{"compound": "hexagonal MgZnSe2 (magnesium zinc selenide)", "space_group": "P63mc, #186", "system": "ε_biax = +1.2% in the (0001) plane", "method": "PET-MAD-S 1.6 (machine-learned potential)", "volume [Å3/atom]": 25}